formula, symmetry, observed, method, remark, formation energy per atom [eV atom⁻¹]
MgCu₂SiTe₄, No. 121, -, DFT-LDA, -, -0.21
stannite Ag₂CdGeSe₄, -, -, MS0, -, -0.29
Cr₂MoFe, No. 166, -, DFT (PBEsol), -, 0.15
W6RuCo, Pm-3, -, HSE06 hybrid DFT, -, 0.30
GaP, P42/mnm, "GaP (zincblende, F-43m): formation enthalpy = -102.5 kJ/mol (300 K)", HSE06 hybrid DFT, doubtful: it includes the strain energy of another functional's geometry, -0.42
InGaAlN₃, No. 156, -, PET-OMat-S (machine-learned potential), -, -0.55
ordered Sr₁.₇₅Ca₀.₂₅N, No. 160, -, DFT (PBEsol), -, -0.65
ordered ZrW₀.₅Mo₁.₅N₃, No. 149, -, r2SCAN meta-GGA, -, -0.81